Calculated properties

Ru4Al3P [Pmmm] by r2SCAN => volume 12.9 Å³/atom
Ti2Ta4C3S3 [C2/c] by r2SCAN => volume 13.3 Å³/atom
K2PO2N [Cmcm] by r2SCAN => volume 15.9 Å³/atom
TbNi3Ga2 [P6/mmm] by r2SCAN => volume 14.7 Å³/atom